DFT results

r²SCAN+rVV10 shifted to the HSE06 gap predicts that Rb2UAs2S6 [C2/m] has a refractive index at 589 nm for light polarized almost perpendicular to the bc plane of 2.47, a n (λ = 589 nm, E at 3° to c) of 3.31 and an index of refraction for b-polarized light (589 nm) of 3.35.
HSE06 predicts that rhombohedral Na<sub>4</sub>Zr<sub>3</sub>S<sub>8</sub> [R-3m] has a theoretical bandgap of 2.1 eV.
r2SCAN predicts that SrFe3Ge2 [P63/mmc] has a number of 3d electrons per iron atom in filled states of 6.8, an occupied Fe 3d band centre relative to E<sub>F</sub> of -2.48 eV, a number of 4s electrons per germanium atom in filled states of 1.6, an occupied Ge 4s band centre relative to E<sub>F</sub> of -9.01 eV, a number of 4p electrons per germanium atom in filled states of 3.5 and an occupied Ge 4p band centre relative to E<sub>F</sub> of -3.14 eV.
r²SCAN+U gives orthorhombic CuOsF<sub>7</sub> [Imma] a mean Bader charge on copper atoms of 1.51 e, a mean Bader charge on osmium atoms of 2.76 e and a mean Bader charge on fluorine atoms of -0.61 e.